At the SCAN level, Hf4TiMoSi4 in P4/m (remark: doubtful: it includes the strain energy of another functional's geometry) shows an energy of mixing from Hf5MoSi4 and Ti5MoSi4 in the P4/m structure of -16.67 meV/atom.